Computed values

Within vdW-DF-cx, ZrAg4 (Immm) (remark: doubtful: it includes the strain energy of another functional's geometry) is found to have a formation energy per atom of 0.0 eV atom⁻¹.